## the second transition state in the aqueous cleavage of the Si-N bond of Si(OH)2-NH in the ring Si(OH)2NH(SiH2NH)2 (a cluster model of silicon nitride) by acid hydrolysis with H3O⁺, 3 further explicit waters, etchant at 1 mol/L, associative path; at this point: 2 H transfers
ωB97M-V/SMD//B3LYP-D4 results
bond order (Wiberg) of the Si–N linkage to the departing fragment: 0.39
central Si atomic charge (IAO): 1.81 e
net atomic charge of the leaving N from IAO population analysis: -0.94 e

## first intermediate in the aqueous cleavage of the Si-N bond of Si(NHSiH3)2F-NHSiH3 (a cluster model of silicon nitride) by HF with H3O⁺, 3 further explicit waters, etchant at 1 mol/L, its parts already together, associative path; at this point: adduct
ωB97M-V/SMD//B3LYP-D4 results
bond order (Wiberg) of the Si–N linkage to the departing fragment: 0.52
central Si atomic charge (IAO): 1.83 e
net atomic charge of the leaving N from IAO population analysis: -0.93 e

## first transition state of the Si-N bond-breaking wet-etch reaction between aqueous HCl and Si(NHSiH3)2F-NHSiH3 (SiN_x cluster model), 3 further explicit waters, etchant at 1 mol/L, its parts already together, associative path; at this point: Si-Cl forms
ωB97M-V/SMD//B3LYP-D4 results
bond order (Wiberg) of the Si–N linkage to the departing fragment: 0.57
central Si atomic charge (IAO): 1.79 e
net atomic charge of the leaving N from IAO population analysis: -0.96 e
Wiberg index of the developing Si···Cl bond: 0.22

## first transition state of the Si-N bond-breaking wet-etch reaction between aqueous HF and Si(NH2)F2-NH2 (SiN_x cluster model), 3 further explicit waters, etchant at 1 mol/L, associative path; at this point: Si-O forms and H transfer
ωB97M-V/SMD//B3LYP-D4 results
bond order (Wiberg) of the Si–N linkage to the departing fragment: 0.84
central Si atomic charge (IAO): 1.99 e
net atomic charge of the leaving N from IAO population analysis: -1.04 e
Wiberg index of the developing Si···O bond: 0.03

## first intermediate on the aqueous Si–N cleavage pathway for NH3-assisted water attack on the silicon nitride cluster Si(NH2)2F-NHSiH3, 3 further explicit waters, etchant at 1 mol/L, associative path; at this point: adduct
ωB97M-V/SMD//B3LYP-D4 results
bond order (Wiberg) of the Si–N linkage to the departing fragment: 0.72
central Si atomic charge (IAO): 1.78 e
net atomic charge of the leaving N from IAO population analysis: -1.18 e
WBI of the newly formed Si–O bond: 0.54

## the first intermediate in the aqueous cleavage of the Si-N bond of Si(NH2)3-NH2 (a cluster model of silicon nitride) by water (helped by acetic acid), 3 further explicit waters, etchant at 1 mol/L, associative path; at this point: adduct
ωB97M-V/SMD//B3LYP-D4 results
bond order (Wiberg) of the Si–N linkage to the departing fragment: 0.43
central Si atomic charge (IAO): 1.71 e
net atomic charge of the leaving N from IAO population analysis: -0.77 e
WBI of the newly formed Si–O bond: 0.45

## first intermediate on the aqueous Si–N cleavage pathway for H2SO4-assisted water attack on the silicon nitride cluster SiF3-N(SiH3)2, 3 further explicit waters, etchant at 1 mol/L, its parts already together, associative path; at this point: adduct
ωB97M-V/SMD//B3LYP-D4 results
bond order (Wiberg) of the Si–N linkage to the departing fragment: 0.74
central Si atomic charge (IAO): 1.95 e
net atomic charge of the leaving N from IAO population analysis: -1.33 e
WBI of the newly formed Si–O bond: 0.60

## first TS of the aqueous Si(CH3)2(NH2)-NHSiH3 + H3PO4 reaction (Si-N bond breaking, cluster model of SiCN), 3 further explicit waters, etchant at 1 mol/L, associative path; at this point: Si-O forms
ωB97M-V/SMD//B3LYP-D4 results
bond order (Wiberg) of the Si–N linkage to the departing fragment: 0.79
central Si atomic charge (IAO): 1.57 e
net atomic charge of the leaving N from IAO population analysis: -1.15 e
Wiberg index of the developing Si···O bond: 0.16

## second intermediate in the aqueous cleavage of the Si-N bond of Si(OH)3-NH2 (a cluster model of silicon nitride) by acid hydrolysis with H3O⁺, 4 further explicit waters, etchant at 1 mol/L, associative path; at this point: adduct
ωB97M-V/SMD//B3LYP-D4 results
bond order (Wiberg) of the Si–N linkage to the departing fragment: 0.42
central Si atomic charge (IAO): 1.86 e
net atomic charge of the leaving N from IAO population analysis: -0.76 e

## second intermediate in the aqueous cleavage of the Si-N bond of Si(OH)3-NH2 (a cluster model of silicon nitride) by water, 4 further explicit waters, in pure water, associative path; at this point: adduct
ωB97M-V/SMD//B3LYP-D4 results
bond order (Wiberg) of the Si–N linkage to the departing fragment: 0.40
central Si atomic charge (IAO): 1.86 e
net atomic charge of the leaving N from IAO population analysis: -0.76 e

## first transition state in the aqueous cleavage of the Si-N bond of SiH3-NHSiH3 (a cluster model of hydrogen-rich nitride or polysilazane) by OH⁻, 3 further explicit waters, etchant at 1 mol/L, associative path; at this point: Si-O forms
ωB97M-V/SMD//B3LYP-D4 results
bond order (Wiberg) of the Si–N linkage to the departing fragment: 0.81
central Si atomic charge (IAO): 0.93 e
net atomic charge of the leaving N from IAO population analysis: -1.18 e
Wiberg index of the developing Si···O bond: 0.10

## third transition state in the aqueous cleavage of the Si-N bond of Si(OSiH3)(NH2)2-NHSiH3 (a cluster model of silicon oxynitride) by HF2⁻, 3 further explicit waters, etchant at 1 mol/L, associative path; at this point: H transfer
ωB97M-V/SMD//B3LYP-D4 results
bond order (Wiberg) of the Si–N linkage to the departing fragment: 0.42
central Si atomic charge (IAO): 1.82 e
net atomic charge of the leaving N from IAO population analysis: -0.96 e